compound, symmetry, system, method, remark, result
rhombohedral Li8OF3, R-3m, "wavelength: 633, thickness: 10", PBE, -, minimum plasma energy over polarizations 1.43 eV; width of the transparency window above the lowest plasmon 6.66 eV; R(633 nm) 65 %; LSPR quality factor −ε′/ε″ (λ = 633 nm) 6.75; CIELAB L* 84; a* 0.00
hexagonal RhPdSi, P-62m, -, PBEsol, -, magnetic moment per atom 0.0 Bohr magnetons per atom
rhombohedral Pd7Be, R32, -, r2SCAN, -, cell volume per atom 14 Å^3/atom
monoclinic Ho2MgTiO6, P2_1/m, -, "PBEsol, of the electrons alone, at long wavelengths", -, refractive index 2.226; birefringence magnitude 0.059
rhombohedral RbBiS2, R-3m, -, LDA, -, inverse absorption coefficient α⁻¹ at 30.4 nm from time-dependent density functional theory 50.2 nm; inverse absorption coefficient α⁻¹ at 58.4 nm from time-dependent density functional theory 15.6 nm; TDDFT reflectance at 30.4 nm 0.19 %; TDDFT reflectance at 58.4 nm 3.7 %; optical penetration depth at 30.4 nm divided by that at 58.4 nm 3.2
tetragonal NaLi4, I4/m, -, r2SCAN, -, magnetic moment per atom 0.0 Bohr magnetons per atom
triclinic CsSb(SO4)2, P1, -, r2SCAN+rVV10, -, cell volume per atom 17 Å^3/atom
KNaNiF6, F-43m, temperature: 300, "self-consistent phonons (a learned potential corrected by PBEsol, on DFT's structure as the potential relaxed it when warm)", -, "static ω_min in the superlattice (300 K, SCPH, PBEsol-corrected MLIP) -9 cm-1; static-limit frequency of the softest cell-doubling zone-boundary mode at 300 K from SCPH with a PBEsol-corrected interatomic potential -8 cm-1; lowest static ω_opt(Γ) (SCPH, 300 K, PBEsol-corrected potential) -9 cm-1; anharmonicity measure σ^A at 300 K (SCPH, structure relaxed with a PBEsol-corrected MLIP) 0.32; SCPH volume V at T = 300 K using an interatomic potential corrected to PBEsol 14.27 Å^3/atom; F_vib(300 K) from SCPH with a PBEsol-corrected MLIP -0.5 meV/atom"
cubic Nb6SnSb (111), Pm-3, -, r2SCAN, -, WF 3.9 eV
cubic La3Ga, Pm-3m, -, "a learned potential, harmonic, on a structure that the potential relaxed and DFT didn't", -, "frequency of the softest zone-centre optic mode with a machine-learning interatomic potential (negative when imaginary) 33 cm-1; ω_max(Γ) (MLIP, no LO-TO splitting) 113 cm-1; phonon ω_min over cell-doubling q (ML potential, < 0 if imaginary) 19 cm-1; most negative phonon frequency (MLIP, 0 if no imaginary modes) 0 cm-1; MLIP maximum phonon frequency 136 cm-1; MLIP-predicted mean phonon wavenumber 72 cm-1"
cubic Cs2TlBiF6, Fm-3m, -, r2SCAN, -, optical dielectric constant 2.74; minimum optical phonon frequency at q = 0 -71 cm-1; frequency of the highest optical mode at the Γ point (LO–TO splitting included) 457 cm-1
orthorhombic phosphorus oxynitride (PON), P2_12_12_1, -, HSE06, without LO-TO splitting, top zone-centre optical mode 1451 cm-1